Simulation summary

r2SCAN with semicore states gives an In atom (bonded to 5 O at 2.08 to 2.24 Å) in am-In2O3 (pristine, quenched model 1) (remark: such values missed their lab check, which had only other elements; a learned potential made the glass; the sign means little, as η is near 1) a quadrupole coupling C_Q of ¹¹⁵In of -288 MHz.
HSE06-D3//r2SCAN+rVV10 predicts that SiMe3(OEt) adsorbed on diamond(100)-(2×1), with one H on each dimer atom (coverage 0.99 per nm², intact) (remark: not checked against measurements) has an adsorption energy (negative if bound) of -0.52 eV.
HSE06 on r2SCAN+rVV10 geometries gives a free-standing (100) film of 4 cation layers cut from antipolar orthorhombic (Pbca) HfO2 (indexed on a 10.0 × 5.2 × 5.0 Å cell, bare) (remark: not checked against measurements; it may have no barrier to the lower form; only metastable) a surface energy (mean of both faces) of 1.95 J/m2, an energy relative to the bulk monoclinic (P21/c) phase of 856.4 meV per cation and a magnitude of the difference between its faces' vacuum levels of 0.00 eV.
DFT (r2SCAN) gives a Zn atom (bonded to 4 O; 3.89 Å from the defect) at an O vacancy holding one H (charge -1; as H on metal; the missing O was bonded to 4 Zn; nearest metals Zn at 1.1 Å, Zn at 1.6 Å, Zn at 2.2 Å, Zn at 3.2 Å and Zn at 3.3 Å) in a-InGaZnO (In:Ga:Zn = 1:1:4) (remark: not checked against measurements; a learned potential made the glass; metals trap two of the electrons, and in HSE06 such forms are almost never as stable as charge +1; includes a lasting rearrangement of the glass; without the cell's charged background, about 0.2 eV higher per unit of positive charge; with the core hole its sign may differ) an initial-state Zn 1s binding-energy shift (relative to its element's mean in the defect-free film) of -0.08 eV and an initial-state Zn 1s binding-energy shift (relative to the same atom without the defect) of 0.04 eV.
DD-r2SCAN predicts that Mg at a substitutional site (Mg_Si) in diamond cubic silicon (total spin moment of 3 μB in the +1 charge state and 2 μB in the 0 charge state) (remark: the spin is unsure; from an extrapolated curve; such barriers missed their lab check, and real ones can be far lower) has a classical capture barrier from the configuration-coordinate curves (electron capture at charge +1) of 1.18 eV and a classical capture barrier from the configuration-coordinate curves (hole capture at charge 0) of 0.01 eV.
r2SCAN+rVV10 gives the reaction P-O + NH3 → P-NH2 + H-O of one molecule with one P-O bond in P-doped silica glass (PSG, atomic P/Si = 1/8, Si32P4O74 supercell) (transition state for one 1.59 Å P–O bond chosen for a low TS energy, attacked P bonded to 4 O, leaving O bonded to 2 P with a bond angle of 132°) (remark: the glass is a bond-switching model; the highest of 2 saddles; a higher saddle may lie on the way) a Bader charge of the attacked P of 3.62 e, a Bader charge of the leaving O of -1.47 e, a Bader charge of the molecule's N of -1.41 e and a Bader charge of the transferred H of 0.52 e.
harmonic transition-state theory on r2SCAN+rVV10//rev-vdW-DF2 gives Mo(C2H4)I3* → MoI3* + C2H4* on Mo(110) (remark: the same calculation in rev-vdW-DF2 missed its lab check on barriers; a bond is so stretched that an adsorbate may be little more than its pieces; the barrier may be far too high, as the path may not begin at the reactant's lowest pose; only an estimate, as no saddle converged) a log10 of the backward rate constant in s⁻¹ (300 °C, per site at unit coverages) of 4.2.
PBE0-D3(BJ)//ωB97X-D3(BJ) predicts that the Cl⁻ + WOCl⁺ ion-pair channel of gas-phase WOCl2 under electron impact (remark: not checked against measurements; a ground state's spin is unsure) has a thermochemical threshold energy at 0 K of 9.65 eV.
r2SCAN+rVV10 gives a tetragonal PbTiO3(001) thin film (space group P4mm) with chromium (001) top and bottom electrodes shorted together (abrupt interfaces, bcc Cr metal strained to match a single-domain, TiO2-terminated film of 17 cation planes) (remark: not checked against measurements; carriers spilled into the film in r2SCAN+rVV10, so barriers and fields reflect a pinned band edge, not the interface) an out-of-plane zero-field polarization of the structure in the film's middle of 81.2 μC/cm² and an electric displacement field in the film's middle of 80.2 μC/cm².
r2SCAN molecular dynamics predicts that the recoil ejection of Cl from the surface of β-Si3N4(0001) with 6.0 Cl and 6.0 NH per nm² (kick along the outward normal to the Cl atom, which has 1 Cl-Si bond to the surface and is outermost, 1.50 nm² cell at 0 K) (remark: not checked against measurements; the fragment may still share charge with the slab where its flight was stopped) has an outward kinetic energy left to the Cl once it has escaped (estimated after a recoil of 5.867 eV) of 0.31 eV.
scalar-relativistic r2SCAN gives the isolated neutral F–Co diatomic system (different orbitals for different spins, lowest state found) a net number of unpaired spins (0.125 Å apart) of 0.00, a net number of unpaired spins (0.15 Å apart) of 2, a net number of unpaired spins (0.2 Å apart) of 2, a net number of unpaired spins (0.25 Å apart) of 0.00, a net number of unpaired spins (0.3 Å apart) of 0.00 and a net number of unpaired spins (0.35 Å apart) of 2.
DFT (r2SCAN) gives hydrogen interstitial defect in a-In-Zn-O, In/Zn = 2/1 (mean over samples, E_F = E_c, versus ½H2) (remark: a learned potential made the glass; not checked against measurements) a formation energy at the most stable site (charge +1) of -1.70 eV and a formation energy at the most stable site (charge -1, counting only the hydride at -1) of 1.04 eV.